DFT results

- La1 Sc3 Te6 (space group C2/m, #12), (010) face: r²SCAN ionization energy 5.48 eV
- Pb1 Sr2 (space group Fm-3m, #225), (111) face: r²SCAN ionization energy 2.70 eV
- CsGa11Sb12 (space group C2), (100) surface: r2SCAN+rVV10 ionization energy 1.61 eV
- Ba3 Ge2 N6 Sr2 (space group C2/c, #15), (11-1) face: r²SCAN ionization energy 2.25 eV